Calculated properties

At the PBEsol level, AlGa7C6 [Pm] (remark: doubtful: it relaxed to a cell whose proportions differ from the given one's by over 8%) shows a m_e* of 0.22 m_e.